When a Ta atom (in Cl4Ta; bonded to 4 Cl, and to O and 2 Ir of the surface) of reacted TaCl5 (split into Cl4Ta (on Ir and O) and Cl (on Ir)) on Ir(111) slab with a p(2×2) array of O adatoms in threefold fcc positions (¼ monolayer) (surface concentration Γ = 0.98 nm⁻²) is calculated with r2SCAN ΔSCF on r2SCAN+rVV10 geometries (remark: not checked against measurements; other products may be lower; less sure for a transition metal in a compound), the Ta 4f7/2 binding energy shift relative to Ta bonded to 5 Cl in gas-phase TaCl5, with the work function of the adsorbate-free surface added is -3.75 eV, the Ta 4f7/2 BE shift due to initial-state effects, relative to Ta with bonds to 5 Cl in TaCl5 vapor, with the adsorbate-free surface's WF added is -1.07 eV and the screening contribution ΔE_scr to the Ta 4f7/2 XPS shift from Ta with 5 Cl nearest neighbours in TaCl5 vapour, after adding the surface's pre-adsorption work function is -2.68 eV.